Calculated properties

Crystal; System; Method; Remark; Result
amorphous oxide of Ga and Zn in the atomic ratio 5:1; "Ga atom (with a share of the trapped electrons; neighbours O at 1.86, 1.88 and 1.98 Å; nearest metal Ga at 2.38 Å; 1.7 Å from the defect) at an O vacancy with one H 3.9 Å away (charge -1; as H on metal; the missing O was bonded to 2 Ga and 2 Zn; the metals nearest to the vacant site are Ga at 1.4 Å, Ga at 1.7 Å, Ga at 2.1 Å, Ga at 3.0 Å and Ga at 3.6 Å)"; HSE06 on r2SCAN geometries; "such values missed their lab check; a learned potential made the glass; metals trap two of the electrons"; "quadrupole coupling C_Q of ⁷¹Ga -29.7 MHz; field-gradient asymmetry η 0.72"
amorphous In-Ga-Zn oxide (In:Ga:Zn = 1:4:1); Ga atom (bonded to 4 O at 1.81 to 1.91 Å), defect-free, quenched sample 4; r2SCAN with semicore states; "such values missed their lab check; a learned potential made the glass"; quadrupole coupling C_Q of ⁷¹Ga -26.8 MHz
non-crystalline In–Ga–Zn oxide with [In]:[Ga]:[Zn] = 2:3:1; "Ga atom (bonded to 4 O; to 5 O without the defect; 3.79 Å from the defect) at an O vacancy holding one H (charge -1; as H on metal; the missing O was bonded to 1 In, 1 Ga and 2 Zn; nearest metals Zn at 1.8 Å, Zn at 1.9 Å, Ga at 2.1 Å, In at 2.4 Å and In at 3.4 Å)"; LAK on r2SCAN geometries; "such values missed their lab check; a learned potential made the glass; metals trap two of the electrons, and in HSE06 such forms are almost never as stable as charge +1"; quadrupole coupling C_Q of ⁷¹Ga -6.1 MHz
amorphous oxide of Ga and Zn in the atomic ratio 2:1; "Ga atom (neighbours O at 1.86, 1.87, 1.90 and 1.91 Å; nearest metal Ga at 2.87 Å; 2.28 Å from the defect) at an O vacancy (charge +2; the missing O was bonded to 2 Ga and 1 Zn; nearest metals Ga at 2.0 Å, Ga at 2.3 Å, Zn at 2.5 Å, Ga at 3.1 Å and Ga at 3.4 Å)"; DFT-r2SCAN; "such values missed their lab check; a learned potential made the glass; includes a lasting rearrangement of the glass"; "quadrupole coupling C_Q of ⁷¹Ga -18.9 MHz; field-gradient asymmetry η 0.61"
amorphous Ga2O3; "Ga atom (bonded to 4 O; 3.66 Å from the defect) at an O vacancy holding two H (charge 0; as two H on metals; the missing O was bonded to 3 Ga; nearest metals Ga at 1.7 Å, Ga at 2.1 Å, Ga at 2.9 Å, Ga at 3.2 Å and Ga at 3.5 Å)"; DFT-r2SCAN; "such values missed their lab check; a learned potential made the glass"; "quadrupole coupling C_Q of ⁷¹Ga -24.1 MHz; field-gradient asymmetry η 0.34"